Calculated properties

Calculations on InGaO2 (P63/mmc) with DFT (LDA) (remark: doubtful: it includes the strain energy of another functional's geometry) yield a formation energy of -1.7 eV per atom.

Calculations on Ga2PtRu (P4/mmm) with DFT (LDA) yield a formation energy of -0.5 eV per atom.

With PBE+D3(BJ), we obtain for ZrSSe (C2/m) a formation energy of -1.5 eV per atom.

With MS2, we obtain for Ge2As2STe4 (Cm) (remark: doubtful: it includes the strain energy of another functional's geometry) a formation energy of 0.0 eV per atom.

With MACE-MPA-0+D3(BJ) (machine-learned potential), we obtain for Sb2S2Te (I4_1md) (remark: doubtful: it relaxed to a cell whose proportions differ from the given one's by over 8%) a formation energy of -0.1 eV per atom.

With PBE+D3(BJ), we obtain for NbWS2Te2 (P-6m2) a formation energy of -0.6 eV per atom.

With DFT-PBE, we obtain for ordered Hf0.5Zr0.5SnO4 (P422) (remark: doubtful: it includes the strain energy of another functional's geometry) a formation energy of -2.4 eV per atom.

Calculations on InRbSe (Cmcm) with MACE-MPA-0 (machine-learned potential) yield a formation energy of -0.5 eV per atom.

With DFT-PBE, we obtain for GeBiSb3S7 (P3m1) (remark: doubtful: it includes the strain energy of another functional's geometry) a formation energy of -0.3 eV per atom.

With DFT-PBE, we obtain for ordered Sn0.4Ge0.6S (C2/m) a formation energy of -0.3 eV per atom.

With r2SCAN+rVV10, we obtain for NbTa2N3 (P-6) (remark: doubtful: it includes the strain energy of another functional's geometry) a formation energy of -1.4 eV per atom.

Calculations on ordered Na0.5Li0.5AlSe2 (C222_1) with DFT-PBEsol yield a formation energy of -1.0 eV per atom.

With PET-OMat-S (machine-learned potential), we obtain for Mg2Pb4S5Se (P3m1) a formation energy of -0.7 eV per atom.

Calculations on SnHfO4 (P-4m2) with DFT-PBE yield a formation energy of -2.5 eV per atom.

Calculations on LuLaH6 (R-3m) with WC (remark: doubtful: it includes the strain energy of another functional's geometry) yield a formation energy of -0.6 eV per atom.

Calculations on ZnSnPBi (I2_12_12_1) with DFT-PBEsol yield a formation energy of 0.0 eV per atom.

With SevenNet-0 (machine-learned potential), we obtain for Ge5HfN8 (F-43m) a formation energy of -0.2 eV per atom.

With DFT-r2SCAN, we obtain for SnCdCu2O4 (P-3m1) (remark: doubtful: it includes the strain energy of another functional's geometry) a formation energy of -0.9 eV per atom.

With SevenNet-0 (machine-learned potential), we obtain for orthorhombic ZnGeN2 (Pna21) a formation energy of -0.2 eV per atom.

With DFT (LDA), we obtain for Pb3SSe2 (Immm) a formation energy of -0.5 eV per atom.

Calculations on rutile-type ZrO2 with RPBE (remark: doubtful: it includes the strain energy of another functional's geometry) yield a formation energy of -3.2 eV per atom. Measurements on ZrO2 (α, monoclinic, P21/c) find a formation enthalpy of -3.8022 eV/atom (single crystal, 298.15 K).

With DFT-PBE, we obtain for VTaS5 (I4mm) a formation energy of -0.5 eV per atom.

With MACE-MPA-0 (machine-learned potential), we obtain for ZrSi3C2Ge2 (P3m1) a formation energy of 0.0 eV per atom.

With DFT-PBE, we obtain for InGaPAs (Pmm2) a formation energy of -0.3 eV per atom.